DFT results

Formula; Space group; Functional; Hole density-of-states effective mass [m0]; Minimum CB to CB+1 separation ΔE_min around the CBM [eV]; Energy separation to the next conduction band at the CBM [eV]; Effective hole mass mh* along the direction of smallest mass [m0]; mh* along the heaviest direction [m0]; Energy separation to the next band at the valence band maximum [eV]
ZnIn2SnO6; R3, rhombohedral; r2SCAN+rVV10; 8.28; 4.16; 4.26; 3.20; 5.41; 0.11